Q: What does r²SCAN+rVV10 with HSE06 band edges give for F_S in Zn4(P2S6)3 (space group C2/m) (site 8j at 0.08 0.35 0.34)?
A: The emission width at 300 K (hole capture at charge -1) is 0.45 eV.

Task: estimate the r²SCAN+rVV10 result for the (102) surface of Ba5Hf4S13 (space group I4/mmm) (ending in BaS over HfS2).
Answer: surface energy 0.81 J/m2

Q: What does r²SCAN give for the (111) facet of half-Heusler MgCuSb (Mg termination above Cu)?
A: The work function is 3.84 eV.

Q: What does r²SCAN give for the (001) facet of Ho2Ni2Pb intermetallic (space group Cmmm) (a half layer of Ho termination above Ni2Pb)?
A: The tensile surface stress averaged over directions is 1.1 N/m.

Task: estimate the r²SCAN result for the (110) facet of yttrium scandium oxide (Y7ScO12) (space group C2/c) (Y termination above Y2O3, from the bulk band edges).
Answer: electron affinity 0.37 eV

Q: What does r²SCAN+rVV10 with HSE06 band edges give for v_S in YSbS3 (space group P21/m) (site 2e at 0.46 0.25 0.33) (remark: further charges may be stable)?
A: The zero phonon line (electron capture at charge +1) is 0.84 eV, the relaxation energy (electron capture at charge +1) is 0.71 eV, the mean phonon energy (electron capture at charge +1) is 12 meV, the lower bound on the Huang Rhys factor (electron capture at charge +1) is 60.6 and the classical barrier to nonradiative capture (electron capture at charge +1) is 0.01 eV.

Task: estimate the r²SCAN with HSE06 band edges result for Mg vacancy in MgGa2SiN4 (space group I-42m) (in the growth that favours it most) (remark: further charges may be stable).
Answer: formation energy with Fermi level in mid gap 4.17 eV

Task: estimate the HSE result for the (010) facet of kieserite-type ZnSeO4·H2O (a half layer of Zn termination above 2 O, from the bulk band edges).
Answer: ionization potential 9.51 eV